PBEsol+DMFT at 600 K with a fixed double counting, paramagnetic run on CoNiPd6Si4 (P-62m), double counting: fixed, bands: pbesol, kelvin: 600 finished: paramagnet's gap by DMFT = 0.0 eV, mass enhancement by DMFT = 1.30, electronic heat capacity coefficient γ by DMFT, per formula unit = 15.0 mJ/(mol K²), paramagnet's largest lasting local moment along one axis by DMFT = 0.37 μB, largest instantaneous local moment along one axis by DMFT = 1.41 μB
r2SCAN+DMFT at 600 K with a fixed double counting, paramagnetic run on Fe3AlC (R-3m), double counting: fixed, bands: r2scan, kelvin: 600 finished: paramagnet's gap by DMFT = 0.0 eV, paramagnet's largest lasting local moment along one axis by DMFT = 0.63 μB, largest instantaneous local moment along one axis by DMFT = 1.83 μB
r2SCAN+DMFT at 600 K with a fixed double counting, paramagnetic run on Ti7TaFe8 (Pm-3m), double counting: fixed, bands: r2scan, kelvin: 600 finished: paramagnet's gap by DMFT = 0.0 eV, mass enhancement by DMFT = 1.28, electronic heat capacity coefficient γ by DMFT, per formula unit = 24.1 mJ/(mol K²), paramagnet's largest lasting local moment along one axis by DMFT = 0.14 μB, largest instantaneous local moment along one axis by DMFT = 1.59 μB
r2SCAN+DMFT at 600 K with a fixed double counting, paramagnetic run on HfNbMn3Ge (P63mc), double counting: fixed, bands: r2scan, kelvin: 600 finished: paramagnet's gap by DMFT = 0.0 eV, paramagnet's largest lasting local moment along one axis by DMFT = 1.21 μB, largest instantaneous local moment along one axis by DMFT = 2.33 μB
PBEsol+DMFT at 600 K with a fixed double counting, paramagnetic run on Ti2VN3 (Immm) finished: paramagnet's gap by DMFT = 0.0 eV, mass enhancement by DMFT = 1.68, electronic heat capacity coefficient γ by DMFT, per formula unit = 12.6 mJ/(mol K²), largest instantaneous local moment along one axis by DMFT = 1.90 μB, paramagnet's largest lasting local moment along one axis by DMFT = 0.76 μB
r2SCAN+DMFT at 600 K with a fixed double counting, paramagnetic run on Co3Ni4 (Immm) finished: paramagnet's gap by DMFT = 0.0 eV, largest instantaneous local moment along one axis by DMFT = 1.61 μB, paramagnet's largest lasting local moment along one axis by DMFT = 0.88 μB
PBEsol+DMFT at 600 K with a fixed double counting, paramagnetic run on ZrTiVMn3 (R3m), double counting: fixed, bands: pbesol, kelvin: 600 finished: paramagnet's gap by DMFT = 0.0 eV, mass enhancement by DMFT = 2.12, electronic heat capacity coefficient γ by DMFT, per formula unit = 50.0 mJ/(mol K²), paramagnet's largest lasting local moment along one axis by DMFT = 1.10 μB, largest instantaneous local moment along one axis by DMFT = 2.40 μB
r2SCAN+DMFT at 600 K with a fixed double counting, paramagnetic run on TaWFe6 (R-3m), double counting: fixed, bands: r2scan, kelvin: 600 finished: paramagnet's gap by DMFT = 0.0 eV, paramagnet's largest lasting local moment along one axis by DMFT = 0.86 μB, largest instantaneous local moment along one axis by DMFT = 1.97 μB